RPBE gives O interface diffusion at the Rh(111) ∥ TaN(0001) CSL interface (WC-type TaN, N termination) (matched at 16:13 surface cells, rotated by 13.9°, TaN strained by 1.5% and 1.5%) (remark: the same calculation in r2SCAN missed its lab check; an idealized interface) an energy of the substitutional O above the most stable state of O there of 0.00 eV and an energy of the interstitial O above the most stable state of O there of 1.03 eV.
r2SCAN+rVV10 predicts that diffusive transport of oxygen in the bulk of iridium (remark: the same calculation in r2SCAN missed its lab check) has an energy of the substitutional O above the most stable state of O there of 0.00 eV and an energy of the interstitial O above the most stable state of O there of 0.25 eV.